1. cubic ordered SrSe0.75S0.25 in Pm-3m: PBEsol static dielectric constant 12
2. monoclinic LaSeS in Cm: r2SCAN static dielectric constant 15
3. monoclinic Li2HgSnSSe3 in Cm: PBEsol (remark: doubtful) static dielectric constant 12
4. Al6P3SbAs2 in Cm: PBEsol (remark: doubtful) static dielectric constant 12
5. monoclinic Cs2AuAlH6 in Cm: r2SCAN static dielectric constant 7
6. monoclinic CsAgSn2O3 in C2: r2SCAN static dielectric constant 9
7. orthorhombic CsHO in Cmc21, -3% isotropic strain within the (001) plane: PBEsol static dielectric constant 12
8. monoclinic NaLi2AgSr2S4 in Cm: PBEsol static dielectric constant 11